DFT-PBEsol predicts that a Na substitutional on Sr (Na_Sr) in Ba2SrTaO6 in No. 14 (site fraction 1/4) has an energy of substitution of 4.38 eV. DFT-PBEsol predicts that Y3Ag2In(110) in No. 123 (t_film = 5.1 Å) has a surface formation energy of 1.10 J/m2. DFT-HSE06 gives ordered Ga0.4Al0.6P0.2As0.8 in No. 44 a cell volume per atom of 22.4 Å³ per atom. BLYP gives a Ge substitutional on O (Ge_O) (site 1 of 4) in Sr3Sn2O7 in No. 63 (site fraction 1/14) (remark: doubtful) a calculated maximum bandgap in the neighbourhood of the Fermi energy of 0.370 eV. DFT-PBEsol predicts that Ti6V6MnCu2 in No. 69 has an incompressibility of 161 GPa. BLYP predicts that a slab model of the (110) surface of ScPtAgZn (with a thickness of about 9 Å) has a work function Φ of 3.79 eV. DFT-PBEsol predicts that an Au substitutional on Mg (Au_Mg) in Mg2Pd8Zn in No. 123 (with 25% gold) has a N(E) within ~0.4 eV of E_F of 0.789 states/eV per atom. SCAN+rVV10 predicts that Bi substituting for Sb (site 3 of 5) in Ga4Al2AsSb5 in P3m1 (1 in 20) has a calculated gap between the highest occupied and lowest unoccupied levels of 0.000 eV. DFT-r2SCAN gives WCoNi2(100) in No. 139 (t_film = 5.2 Å) a spin polarization near E_F of -0.29 % and a largest atomic spin magnetic moment of 1.957 μB. DFT-PBEsol predicts that an As substitutional on C (As_C) in YAlCO in No. 166 (site fraction 1/8) (remark: doubtful) has an energy of substitution of -0.69 eV. DFT-PBEsol gives WB2(11-20) in No. 166 (t_film = 4.5 Å) a work function Φ of 5.05 eV. DFT-HSE06 predicts that Mo2Ru4CuAl(11-20) in No. 166 (t_film = 10.6 Å) has a work function Φ of 4.82 eV. DFT-r2SCAN predicts that Pd2Se3(010) in No. 60 (t_film = 9.8 Å) has a N(E) within ~0.2 eV of E_F of 0.584 states/eV per atom. DFT-r2SCAN gives SrRuP(100) in No. 129 (t_film = 6.0 Å) an average distance from each atom to its closest neighbor of 2.582 Å, a vertical distance between the film's topmost and bottommost nuclei of 4.208 Å and a shortest nearest-neighbor distance of 2.283 Å. optB88-vdW gives Pd2Bi2TeSe in P21 a formation energy per atom of -0.29 eV/atom. DFT-r2SCAN predicts that a Bi substitutional on Cd (Bi_Cd) in wurtzite-stannite Cu2CdSiS4 (site fraction 1/4) has an a-axis lattice constant of 7.732 Å, a unit cell dimension b of 6.421 Å, a unit-cell edge length c of 6.281 Å, an average of the 4 shortest interatomic distances from the doping site of 2.838 Å and a change in average atomic volume of 1.985 %.